DFT results

| formula | symmetry | system | method | remark | result |
|---|---|---|---|---|---|
| second intermediate in the aqueous cleavage of the Si-Si bond of Si(OH)F-Si on an edge of a ten-atom cage cut from silicon and capped with H, as on a (100) face (a cluster model of silicon) by HF | - | 3 further explicit waters, etchant at 1 mol/L, associative path; at this point: with the bond broken and a new group on the center | ωB97M-V/SMD//B3LYP-D4 | - | IAO partial charge of the central Si 1.65 e; IAO charge on the leaving Si -0.37 e |
| InGaZnO4 quenched into the amorphous state at 270 K ps⁻¹ | - | Ga atom (neighbours O at 1.80, 1.88 and 1.89 Å; H at 1.61 Å; nearest metal Zn at 2.88 Å; 1.61 Å from the defect) at an O vacancy holding one H (charge +1; as H on metal; the missing O was bonded to 1 In and 2 Ga; nearest metals Ga at 1.8 Å, Ga at 2.0 Å, In at 2.5 Å, In at 3.2 Å and Zn at 3.2 Å) | HSE06 ΔSCF on r2SCAN geometries | not checked against measurements; a learned potential made the glass; includes a lasting rearrangement of the glass; without the cell's charged background, about 0.2 eV higher per unit of positive charge | ΔBE(Ga 2p) relative to the Ga mean in the defect-free film 0.73 eV |
| the aqueous oxidation of the Si-Sn bond of Si(OH)3-SnH3 (a cluster model of SiGeSn) by peracetic acid | - | 3 further explicit waters, etchant at 1 mol/L, multistep oxidation | ωB97M-V/SMD//B3LYP-D4 | this method missed its lab check | electronic energy of the pre-reaction complex with respect to the separated reactants -51.9 kJ/mol; ΔE‡_el (separated reactants → TS1, Si-O bond formation) -5.1 kJ/mol; electronic energy of intermediate 1 (adduct) referenced to the infinitely separated reactants -9.6 kJ/mol; electronic energy ΔEel of the second TS (H transfer with rupture of the Si–Sn bond) referenced to the infinitely separated reactants 1.4 kJ/mol; electronic energy of the second intermediate (bond cleaved, new group on the central atom) relative to the separated reactants -30.1 kJ/mol; electronic energy of the third transition state relative to the separated reactants (Sn-O forms and O-O breaks) -6.2 kJ/mol |
| the gas-phase dissociation Ir(NH2) → Ir + NH2 | - | - | r2SCAN-D4//ωB97X-D3(BJ) | not checked against measurements | bond dissociation energy (BDE) at 0 K 3.20 eV |
| O2* → 2 O* on acac-precovered Ru(0001) (2.5 acac/nm²) | - | 1.59 nm² cell, acac: acetylacetonate | optB88-vdW//rev-vdW-DF2 | the same calculation in rev-vdW-DF2 missed its lab check on clean surfaces' barriers; an adsorbed state may be short-lived; the barrier may be far too high, as the top wasn't joined to the reactant; no saddle, as the path falls straight to the products | Ea along the proposed path (from the adsorbed reactant) 0.24 eV |
| bare (0001) surface of α-Al2O3 | - | reaction Al* + SiCl4(g) → [1 Si in Al's place, with 1 Cl adsorbed]* + AlCl3(g) at a top Al atom (originally bonded to 3 O), 1.37 nm² supercell | RPBE//r2SCAN+rVV10 | not checked against measurements | reaction energy for the conversion step -1.67 eV |
| NH2 on amorphous SiO2 bearing 4.1 nm⁻² F | - | non-dissociative adsorption, θ = 0.69 nm⁻² | RPBE-D3//r2SCAN+rVV10 | not checked against measurements; one small patch, and a learned potential made the glass; the surface is metastable, as it has a lower form | binding energy to the surface (negative if bound) -0.28 eV |
| O3≡Si• dangling bond near the SiO2/Si0.75Ge0.25(001) interface, with the Si0.75Ge0.25 pseudomorphically strained to Si | - | 3.6 Å into the amorphous SiO2 from interface 2, total charge 0, reaction: Si-H + HF → Si-F + H2 | r2SCAN+rVV10 | one path at one site in one model; not checked against measurements | barrier for the forward reaction 1.61 eV |
| aqueous cleavage of the Ge-O bond of Ge(GeH3)3-OGeH3 (a cluster model of germanium's native oxide) by OH⁻ | - | with 3 extra explicit water molecules and 1 M etchant, via an associative route | PBE0-D3(BJ)/SMD//B3LYP-D4 | this method missed its lab check; rough, as its top isn't a saddle | free energy of activation ΔG_act (25 °C, max. rise from reactants or any prior minimum) 39.5 kJ/mol; log₁₀(k_TST/s⁻¹) per bond (25 °C, [etchant] = 1 M) 5.9 |
| InGaZnO4 (R3m) with F on 2.78% of the O sites (1.4×10²¹ cm⁻³) | - | crystal with Ga and Zn in separate layers, periodic array of neutral dopants, site beside 1 Ga and 3 Zn, at the undoped r2SCAN lattice, site symmetry m, no spin-orbit coupling | HSE06 on r2SCAN geometries | not checked against measurements; another form is close in energy, and other methods may prefer it | carrier group velocity at the Fermi surface divided by that of the pristine host band, corrected for the array's zone folding 1.02; Bloch character of the unfolded band at the Fermi energy 99 %; F contribution to the band at the Fermi level 0.6 %; projected weight of the undoped band on the atom to be replaced, at the Fermi surface 1.2 % |
| diamond cubic Si | Fd-3m | Tl on Si's site, charge 0, spin 1/2, about C3v symmetry, nucleus: Si with 4 Si at 2.35 to 2.36 Å, 6.14 Å from the atom with the most spin, mean of 3 alike | DFT-HSE06 | probably depends on the cell's size | Voronoi spin population of the atom 0.024 electrons; local s-channel spin population (PAW-sphere projection) 0.001 electrons; p-projected spin magnetization within the atom's PAW sphere 0.011 electrons; d-orbital spin population in the atom's PAW sphere 0.001 electrons |
| gas-phase dissociative ionization e⁻ + MoCp2F → MoCp2 + F⁺ + 2 e⁻ | - | - | ωB97M-V//ωB97X-D3(BJ) | not checked against measurements | thermochemical onset at 0 K 21.91 eV |